Formula  Symmetry  Theory  Lowest optical phonon frequency at Γ (imaginary shown as negative) [1/cm]
BiSbOS2  P4/nmm, No. 129  HSE06+D3(BJ)  -174.0
CuInAl3GaO8  R3m  r2SCAN  84.65